Ti₅Si₃ (#193), Rh diffusing by the vacancy mechanism, replacing titanium, with a titanium-site vacancy as its partner by PBEsol on r2SCAN geometries (remark: the same calculation in r2SCAN missed its lab check) -> activation energy for diffusion with a frozen-in vacancy concentration 2.60 eV
Nb₄N₃ (#139), Sc diffusing by the vacancy mechanism, replacing niobium, with a niobium-site vacancy as its partner by RPBE on r2SCAN geometries (remark: the same calculation in r2SCAN missed its lab check) -> activation energy for diffusion with a frozen-in vacancy concentration 3.35 eV
Ni3Si (Pm-3m), Y migration by the vacancy mechanism, on Ni's site, paired with a vacancy of Ni by optB86b-vdW on r2SCAN geometries (remark: the same calculation in r2SCAN missed its lab check) -> activation energy for diffusion with a frozen-in vacancy concentration 0.53 eV
AlSc (#221), Sn diffusing by the vacancy mechanism, replacing aluminum, with an aluminum-site vacancy as its partner by RPBE on r2SCAN geometries (remark: the same calculation in r2SCAN missed its lab check; the whole cell distorts, so it may depend on the cell's size; an upper bound) -> activation energy for diffusion with a frozen-in vacancy concentration 2.20 eV
Nb₂N (#162), Pt diffusing by the vacancy mechanism, replacing niobium, with a niobium-site vacancy as its partner by optB86b-vdW on r2SCAN geometries (remark: the same calculation in r2SCAN missed its lab check) -> activation energy for diffusion with a frozen-in vacancy concentration 2.73 eV
TiN (#225), Sb diffusing by the vacancy mechanism, replacing nitrogen, with a nitrogen-site vacancy as its partner by optB86b-vdW on r2SCAN geometries (remark: the same calculation in r2SCAN missed its lab check) -> activation energy for diffusion with a frozen-in vacancy concentration 2.82 eV
VN (#187), Au diffusing by the vacancy mechanism, occupying the V lattice site, associated with a missing V atom by optB86b-vdW on r2SCAN geometries (remark: the same calculation in r2SCAN missed its lab check; a structure wasn't relaxed in its final electronic state) -> activation energy for diffusion with a frozen-in vacancy concentration 2.36 eV
HfB₂ (#191), Sn diffusing by the vacancy mechanism, replacing hafnium, with a hafnium-site vacancy as its partner by optB86b-vdW on r2SCAN geometries (remark: the same calculation in r2SCAN missed its lab check; may not be converged with the cell's size; an upper bound) -> activation energy for diffusion with a frozen-in vacancy concentration 5.00 eV
MoP (#187), Ni diffusing by the vacancy mechanism, replacing molybdenum, with a molybdenum-site vacancy as its partner by RPBE on r2SCAN geometries (remark: the same calculation in r2SCAN missed its lab check) -> activation energy for diffusion with a frozen-in vacancy concentration 3.44 eV
Ru2Al3 (I4/mmm), Ti migration by the vacancy mechanism, on Al's site, paired with a vacancy of Al by PBEsol on r2SCAN geometries (remark: the same calculation in r2SCAN missed its lab check; a lower, disordered structure isn't counted; an upper bound) -> activation energy for diffusion with a frozen-in vacancy concentration 0.91 eV
Al₃Ni₂ (#164), Ta diffusing by the vacancy mechanism, replacing aluminum, with an aluminum-site vacancy as its partner by r2SCAN meta-GGA (remark: this method missed its lab check) -> activation energy for diffusion with a frozen-in vacancy concentration 0.64 eV
RuSi (#221), Nb diffusing by the vacancy mechanism, replacing silicon, with a silicon-site vacancy as its partner by optB86b-vdW on r2SCAN geometries (remark: the same calculation in r2SCAN missed its lab check; may not be converged with the cell's size) -> activation energy for diffusion with a frozen-in vacancy concentration 3.50 eV
AlIr (#221), Hf diffusing by the vacancy mechanism, replacing aluminum, with an aluminum-site vacancy as its partner by r2SCAN meta-GGA (remark: this method missed its lab check; the ideal crystal is unstable in this method) -> activation energy for diffusion with a frozen-in vacancy concentration 3.44 eV
AlTi₂C (#194), vanadium diffusing by the vacancy mechanism, V substituting for Al together with an Al vacancy as the initial state, whose lowest-energy solute-vacancy complex places V on an Ti site by r2SCAN meta-GGA (remark: this method missed its lab check; an upper bound) -> activation energy for diffusion with a frozen-in vacancy concentration 0.85 eV
IrSi (#62), Os diffusing by the vacancy mechanism, at an Ir lattice site with a paired Ir vacancy, cell axes ordered b < a < c by r2SCAN meta-GGA (remark: this method missed its lab check; an upper bound) -> activation energy for diffusion with a frozen-in vacancy concentration 3.01 eV
Al₂Au (#225), Na diffusing by the vacancy mechanism, replacing aluminum, with an aluminum-site vacancy as its partner by PBEsol on r2SCAN geometries (remark: the same calculation in r2SCAN missed its lab check) -> activation energy for diffusion with a frozen-in vacancy concentration 0.71 eV
NiSi₂ (#225), Rh diffusing by the vacancy mechanism, replacing nickel, with a nickel-site vacancy as its partner by r2SCAN meta-GGA (remark: this method missed its lab check; an upper bound) -> activation energy for diffusion with a frozen-in vacancy concentration 4.19 eV
W2C (P-31m), Mg migration by the vacancy mechanism, on W's site, paired with a vacancy of W by PBEsol on r2SCAN geometries (remark: the same calculation in r2SCAN missed its lab check) -> activation energy for diffusion with a frozen-in vacancy concentration 3.17 eV
TiSi (Pnma), V migration by the vacancy mechanism, on Ti's site, paired with a vacancy of Ti, axes b < c < a by optB86b-vdW on r2SCAN geometries (remark: the same calculation in r2SCAN missed its lab check) -> activation energy for diffusion with a frozen-in vacancy concentration 3.21 eV
CoSi₂ (#225), Be diffusing by the vacancy mechanism, replacing silicon, with a silicon-site vacancy as its partner by RPBE on r2SCAN geometries (remark: the same calculation in r2SCAN missed its lab check; an upper bound) -> activation energy for diffusion with a frozen-in vacancy concentration 1.40 eV